Calculated properties

A S atom occupying a C lattice site paired with a Si vacancy (S_C–V_Si) in 4H-SiC (4H polytype, charge 0, spin 1, on the hexagonal site of C and the hexagonal site of Si, about Cs symmetry, nucleus: C with 3 Si at 1.83 Å, with the most spin, mean of 2 alike) was studied in PBEsol on HSE06 geometries, where its A_iso(¹³C) equals 41.4 MHz, its anisotropic ¹³C HFC A_aniso (A∥ = A_iso + 2A_aniso) equals 21.1 MHz and its integrated spin magnetization in the atom's Voronoi volume equals 0.489 electrons. Within r²SCAN+rVV10, the band of the antisymmetric C-H stretch of CH3 bonded to Al and Ir (the higher in wavenumber of 2 such; one mode per cell) at the reacting site before the step Cl* + AlMe2* → AlMe2Cl (earlier: AlMe2Cl monomer dissociates at its bond to Cl) on bare Ir(111) (1.0 nm² cell) is found to have a bond length averaged over the stretching bonds of 1.092 angstrom and a longitudinal interatomic force constant (Cartesian IFC) of the bond of 30.4 eV/Å². Within RPBE on rescaled r²SCAN geometries, the V_Al–Ar complex in tetragonal TiAlN2 [I41/amd, No. 141] (nearest neighbours of Ar: 6 N, 3 Ti, 5 Al, one Ti displaced from its lattice site to an Al site) (remark: not checked against measurements; the small cell strains the interstitial, raising its energy; the lone vacancy reconstructs, with one Ti atom moved from its own site to a site of Al) is found to have a binding energy of interstitial argon to the vacancy excluding ZPE (positive for attraction) of 4.84 eV and an Ar–vacancy binding energy (relative to interstitial Ar, positive for attraction, with r2SCAN ZPE correction) of 4.83 eV. Within r²SCAN ΔSCF on HSE06 geometries, an added Al atom (bonded to 4 O at 1.83 to 1.96 Å and 1 Si at 2.53 Å; 1.5 Å into the orthorhombic Hf0.5Zr0.5O2 from the interface) at an O vacancy with 2 Al in place of Hf and Zr beside it (charge -2; 1.0 Å into the orthorhombic Hf0.5Zr0.5O2 from the interface) in a stack of o-Hf0.5Zr0.5O2(100) on a-SiO2 (remark: atoms' shifts narrowly missed their lab check; one small model of the interface; the alloy is an ordered stand-in) is found to have a core-level Al 2p binding energy (from the valence band maximum of orthorhombic Hf0.5Zr0.5O2, calibrated to one measured line) of 71.35 eV.